r2SCAN+rVV10 predicts that the reaction O-SiH3* + H2O2 → O-SiH2(OH)* + H2O (oxidant's insertion; following O-H* + SiH3(NiPr2) → O-SiH3* + HNiPr2; the grafted Si is bonded to one O of the surface) on α-cristobalite SiO2(101) with 4.9 single silanols per nm² (1.63 nm² cell) (remark: not checked against measurements) has a reactant adsorption energy (negative if bound) of -0.70 eV, an energy of reaction between isolated reactants and isolated products of -5.05 eV, a ΔE_rxn from the separated reactants to the adsorbed products, prior to desorption of -5.51 eV and an energy required to desorb the gaseous product of 0.46 eV. HSE06-D3(BJ)//r2SCAN+rVV10 with a CCSD(T) cluster correction predicts that the reaction GeCl2(g) + Cl* → GeCl3* (insertion in a surface bond) at a surface Si atom on Si(111) covered with adsorbed chlorine (1.15 nm² supercell) (remark: not checked against measurements) has an E_ads before reaction (negative = bound) of -0.36 eV and a reaction energy ΔEr with respect to the isolated reactants of 0.44 eV.